Nb$_{4}$NiRh$_{4}$ (I4/mmm) / r2SCAN / average Bader charge of Nb: 0.93 e / average Bader charge of Ni: -0.24 e / average Bader charge of Rh: -0.87 e